Computed values

Task: estimate the rev-vdW-DF2 result for SiMe3(NEt2) adsorbed on Ru(0001), with a quarter layer of O in hcp hollows (2×2) (coverage 0.99 per nm², intact).
Answer: shortest adsorbate–surface H–Ru distance 2.04 angstrom